| Compound | Symmetry | Case | Theory | Remark | Surface energy per unit area [J/m^2] |
|---|---|---|---|---|---|
| La₂O₃ | #60 | (211)-oriented surface | r2SCAN meta-GGA | perhaps lowered by a distortion | 0.9 |